Calculated properties

Q: What does rev-vdW-DF2 give for CH3N(CH3)CHO on Cu(111)?
A: The ΔE_ZPE,ads is 0.03 eV, the Bader charge on the adsorbate (net) is -0.02 e, the work-function difference between the surface with and without the adsorbate, one adsorbate per 0.9 nm² is -1.28 eV and the highest unscaled harmonic adsorbate frequency ω_max is 3055 1/cm.

Q: What does rev-vdW-DF2 give for SiClF3 adsorbed on Si-terminated PtSi(011) (axes b < a < c)?
A: The ΔE_ZPE,ads is 0.02 eV, the Bader charge on the adsorbate (net) is -0.05 e, the work-function difference between the surface with and without the adsorbate, one adsorbate per 1.58 nm² is 0.00 eV and the highest unscaled harmonic adsorbate frequency ω_max is 961 1/cm.

Q: What does rev-vdW-DF2 give for surface-bound SiBr2Cl2 on silicon-terminated tetragonal MoSi2(112)?
A: The ΔE_ZPE,ads is 0.02 eV, the Bader charge on the adsorbate (net) is -0.03 e, the work-function difference between the surface with and without the adsorbate, one adsorbate per 1.24 nm² is -0.13 eV and the highest unscaled harmonic adsorbate frequency ω_max is 579 1/cm.

Task: estimate the rev-vdW-DF2 result for AlHI2 adsorbed on Al-terminated RuAl(100).
Answer: ΔE_ZPE,ads 0.05 eV, Bader charge on the adsorbate (net) -0.44 e, work-function difference between the surface with and without the adsorbate, one adsorbate per 1.07 nm² 0.64 eV and highest unscaled harmonic adsorbate frequency ω_max 1333 1/cm

Q: What does rev-vdW-DF2 give for adsorbed CH3CHNCH3 on Al/Ir-terminated IrAl(110)?
A: The ΔE_ZPE,ads is 0.06 eV, the Bader charge on the adsorbate (net) is -0.75 e, the work-function difference between the surface with and without the adsorbate, one adsorbate per 1.02 nm² is -0.61 eV and the highest unscaled harmonic adsorbate frequency ω_max is 3016 1/cm.

Task: estimate the rev-vdW-DF2 result for TaF4 on Al-terminated Al3Ta(110).
Answer: ΔE_ZPE,ads 0.01 eV, Bader charge on the adsorbate (net) -1.89 e, work-function difference between the surface with and without the adsorbate, one adsorbate per 1.4 nm² 0.02 eV and highest unscaled harmonic adsorbate frequency ω_max 461 1/cm

Task: estimate the rev-vdW-DF2 result for CH3NCCH2 on Si-terminated CoSi2(111).
Answer: ΔE_ZPE,ads 0.08 eV, Bader charge on the adsorbate (net) -1.14 e, work-function difference between the surface with and without the adsorbate, one adsorbate per 1.12 nm² -0.85 eV and highest unscaled harmonic adsorbate frequency ω_max 3034 1/cm

Task: estimate the rev-vdW-DF2 result for HCHO adspecies on the Si termination of C54 TiSi2(111).
Answer: ΔE_ZPE,ads 0.09 eV, Bader charge on the adsorbate (net) -1.32 e, work-function difference between the surface with and without the adsorbate, one adsorbate per 1.36 nm² -0.21 eV and highest unscaled harmonic adsorbate frequency ω_max 3028 1/cm

Q: What does rev-vdW-DF2 give for SiCl2 adsorbed on Ni-terminated δ-Ni2Si(100) (axes b < a < c)?
A: The ΔE_ZPE,ads is 0.04 eV, the Bader charge on the adsorbate (net) is 0.04 e, the work-function difference between the surface with and without the adsorbate, one adsorbate per 1.05 nm² is 0.24 eV and the highest unscaled harmonic adsorbate frequency ω_max is 499 1/cm.

Task: estimate the rev-vdW-DF2 result for NO on Pt(111).
Answer: ΔE_ZPE,ads 0.07 eV, Bader charge on the adsorbate (net) -0.38 e, work-function difference between the surface with and without the adsorbate, one adsorbate per 1.29 nm² 0.05 eV and highest unscaled harmonic adsorbate frequency ω_max 1481 1/cm

Task: estimate the rev-vdW-DF2 result for MoCl4 on Mo(110) (remark: some starts fell apart, so it may be short-lived).
Answer: ΔE_ZPE,ads 0.02 eV, Bader charge on the adsorbate (net) -1.57 e, work-function difference between the surface with and without the adsorbate, one adsorbate per 1.12 nm² -0.21 eV and highest unscaled harmonic adsorbate frequency ω_max 299 1/cm

Task: estimate the rev-vdW-DF2 result for IrI3 on Ir(111).
Answer: ΔE_ZPE,ads 0.02 eV, Bader charge on the adsorbate (net) 0.03 e, work-function difference between the surface with and without the adsorbate, one adsorbate per 1.03 nm² -0.74 eV and highest unscaled harmonic adsorbate frequency ω_max 148 1/cm